Simulation summary

lone Bi adatom at a square-microfaceted A step on Cu(111) by r²SCAN+rVV10 (remark: this method missed its lab check on barriers) -> hopping barrier on the upper terrace 0.046 eV, hopping barrier along the step's foot 0.258 eV, barrier for descending the step by a hop, from its upper edge 0.623 eV, Ehrlich-Schwoebel barrier by a hop (descent saddle less terrace saddle) 0.504 eV, barrier for descending the step by exchange, from its upper edge 0.231 eV, Ehrlich-Schwoebel barrier by exchange (descent saddle less terrace saddle) 0.112 eV
cristobalite-like GeSe2 [I-42d], Fe_{i}, optimal growth conditions for doping, Fe at -0.36 eV on a chemical-potential scale where the pure element is 0 by r²SCAN+rVV10 with HSE06 band edges (remark: a lower state may be missing; an unsure finite-size correction; not checked against measurements) -> formation energy with Fermi level at valence band top (charge +3) -0.33 eV
AlAs, Te_{As}-v_{As} pair, lowest-energy configuration for each charge state by DD-r²SCAN (remark: the pair may not be bound; not checked against measurements) -> transition level above valence band (+2/0) 1.03 eV, pressure coefficient of the transition level's height above the valence band (+2/0) -49 meV/GPa, pressure coefficient of the transition level's depth below the conduction band (+2/0) 30 meV/GPa
initially bare rutile GeO2(110), after replacing 8.4 O per nm² by S, cell area 1.07 nm² by r²SCAN+rVV10 (remark: a rebuilt layer, which a real surface needn't reach; sensitive to the slab's thickness) -> mean Bader charge before the modification (lifted surface Ge bonded to 3 S of the added atoms) 2.56 e, mean Bader charge after the modification (lifted surface Ge bonded to 3 S of the added atoms) 1.26 e
C interstitial near the interface of SiO2 on both c-plane faces of 4H-SiC (model no. 3), 5.4 Å deep on the 4H-SiC side of interface 2, C-face 4H-SiC(000-1)/SiO2, 1 C + 2 Si bonds at q = +2, 4 Si bonds at q = -2 by HSE06 (remark: one site in one model; this method missed its lab check) -> isotropic C-13 hyperfine coupling of the atom with the most spin (charge state 0) 17.8 MHz
Nb dissolved interstitially in a-SiCN:H with 39% H, charge state +2, EF at midgap, averaged over the lowest-energy site of each cell by PBEsol on r²SCAN geometries (remark: not checked against measurements; the glass is a bond-switching model; the glass settled further in some cells) -> solution energy (against bulk Nb) 3.87 eV, solution energy (against a free Nb atom) -3.84 eV
step CH3CH(CH3)OH* → CH3CH(CH2)OH* + H* on COD-precovered Ru(0001) (1.3 COD/nm²), 1.59 nm² cell, cod: 1,5-cyclooctadiene by optB88-vdW//rev-vdW-DF2 (remark: the same calculation in rev-vdW-DF2 missed its lab check on clean surfaces' barriers; the clean surface's cell may differ in width) -> energy of the transition state less that on the clean surface, both relative to the gas 0.30 eV
amorphous indium gallium zinc oxide with an atomic ratio of In:Ga:Zn = 3:1:1, O atom (of a hydroxyl; neighbours In at 2.18 Å (which has 6 O), In at 2.23 Å (5 O), In at 2.32 Å (5 O); H at 0.998 Å; 1.0 Å from the defect) at interstitial H (charge +1; as a hydroxyl; nearest metals In at 2.6 Å, Ga at 2.7 Å, In at 2.7 Å, In at 2.9 Å and In at 3.0 Å) by r2SCAN (remark: such values missed their lab check; a learned potential made the glass) -> quadrupole coupling C_Q of ¹⁷O -4.85 MHz, field-gradient asymmetry η 0.62